Relaxed structures from a DFT study of the gas-phase oxidative addition NbHCp2 + SiH2Cl2 → NbH2(SiHCl2)Cp2

They can include metastable forms and fragments. Learned potentials proposed many of the starting structures.

The reactants' complex (10 C, 2 Cl, 13 H, 1 Nb and 1 Si atoms, triplet), relaxed in ωB97X-D3(BJ):
27
pbc="F F F"
Nb -0.448 0.201 -0.125
C -0.795 2.357 0.848
H -0.905 3.246 0.228
C 0.425 1.851 1.378
H 1.41 2.29 1.232
C 0.137 0.691 2.147
H 0.858 0.087 2.696
C -1.266 0.464 2.076
H -1.808 -0.347 2.564
C -1.842 1.495 1.277
H -2.901 1.611 1.047
C -2.263 -0.926 -1.13
H -3.288 -0.665 -0.866
C -1.455 -1.906 -0.48
H -1.756 -2.527 0.364
C -0.196 -1.945 -1.14
H 0.644 -2.593 -0.895
C -0.23 -0.985 -2.193
H 0.588 -0.771 -2.877
C -1.506 -0.364 -2.196
H -1.843 0.406 -2.889
H 1.119 0.705 -0.818
Cl 3.356 -1.1 -1.914
Si 3.311 -0.373 -0.002
H 2.238 -1.017 0.768
H 3.345 1.095 0.01
Cl 5.072 -0.978 0.887
